Simulation summary

r²SCAN run on Cu2LiSi (Fm-3m), Fe incorporated on the Cu sublattice (Fe_{Cu}), 1/16 substitution finished: a-axis lattice constant = 5.699 angstrom, mean distance between the dopant and its 8 nearest neighbours = 2.456 angstrom, per-atom volume change ΔV/V0 = -0.148 %